| Crystal | System | Functional | S–S bond distance [Å] | S-S-S angle [degrees] |
|---|---|---|---|---|
| gaseous S3 | name: trisulfur | ωB97X-D3(BJ) | 1.904 | 116 |